When ordered Ge₀.₃₇₅Si₀.₆₂₅ (space group R3m) (ε_[0001] = +0.8%, uniaxial) is calculated with HSE06, the lowest zone-center optical phonon frequency (negative if imaginary) is 65.26 cm⁻¹.